PBE+D3(BJ) predicts that trigonal ordered In0.25Ga0.75Te (P3m1, #156) (+3% (0001) biaxial strain) has a unit-cell parameter a of 4.258 Å, a lattice constant c of 16.37 Å, a density of 5.391 g/cc, an average nearest-neighbor distance of 2.648 Å, a minimum first-shell coordination distance d_min of Te of 2.731 Å and a maximum first-shell bond length around tellurium of 2.837 Å.

DFT-LDA predicts that rhombohedral FeNiO6Si2 (R-3, #148) (remark: doubtful: it includes the strain energy of another functional's geometry) has a heat of formation of -1.87 eV per atom.

DFT (PBEsol) predicts that trigonal CoNiRu2 (P3m1, #156) has a total magnetic moment per atom of 0.49 μB per atom.

PET-MAD-S 1.6 (machine-learned potential) gives cubic In5NaS8 (F-43m, #216) a heat of formation of -0.87 eV per atom.

HSE03 gives wurtzite magnesium telluride (-1% (11-20) biaxial strain) a theoretical smallest direct gap of 3.078 eV. Experimentally, unstrained MgTe (β, wurtzite, P63mc) has a band gap of 3.49 eV (direct).

DFT (PBE) predicts that tetragonal lanthanum tantalate (P-4m2, #115) (remark: doubtful: it includes the strain energy of another functional's geometry) has a heat of formation of -2.86 eV per atom.

DFT (PBE) gives hexagonal AgRb5Se3 (P-62m, #189) an average volume per atom of 42.6 Å³ per atom.

DFT (PBE) gives hexagonal Ga2MnO6Pb (P-6m2, #187) a total magnetic moment per atom of 0.39 μB per atom.

DFT (PBEsol) predicts that tetragonal Cu4KSe3 (P4/mmm, #123) (uniaxial strain ε = +2.4% along [100]) has an average volume per atom of 19.0 Å³ per atom.

DFT (PBEsol) gives orthorhombic ordered Al0.5Ga0.5BN2 (Amm2, #38) (uniaxial strain ε = +1% along [001]) an ε_s of 10.4.

r2SCAN meta-GGA gives MnGeO3 (R3c) (remark: not the ground state) a unit-cell parameter a of 5.142 Å, a lattice constant c of 12.98 Å, a density of 5.885 g/cc, an average nearest-neighbor distance of 1.920 Å, a minimum first-shell coordination distance d_min of Ge of 1.880 Å and a maximum first-shell bond length around germanium of 1.950 Å. As measured, MnGeO3 (orthopyroxene (enstatite type), Pbca) has a density of 4.777 g/cm³ (X-ray lattice constants).

HSE06@PBE gives diaspore (AlHO2) (Pnma, #62) a theoretical smallest direct gap of 7.697 eV.